Calculated properties

HfZr2SnSe8 in C2/m by PBE+D3(BJ) => unit-cell edge length a 13.81 Å, unit-cell parameter b 3.748 Å, c-axis length 13.10 Å, density ρ 6.220 g/cm³, average nearest-neighbor distance 2.673 Å, lattice angle β of the conventional cell 119.0 deg